Calculated properties

Crystal, Space group, Method, Calculated energy band gap [eV]
Ca2NiPtO6, P21/c, r2SCAN+U, 0.0